Computed values

Calculations on Ge (Fd-3m) (under a constant hydrostatic tension of 2 GPa, in tension along [100], other stresses relaxed, stress and strain counted from the hydrostatic state) with DFT-r2SCAN yield a length of the most stretched Ge–Ge bond at 0% tensile strain of 2.485 Å, a length of the most stretched Ge–Ge bond at 1% tensile strain of 2.489 Å, a length of the most stretched Ge–Ge bond at 2.5% tensile strain of 2.497 Å, a length of the most stretched Ge–Ge bond at 5% tensile strain of 2.511 Å, a length of the most stretched Ge–Ge bond at 7.5% tensile strain of 2.526 Å and a length of the most stretched Ge–Ge bond at 10% tensile strain of 2.544 Å.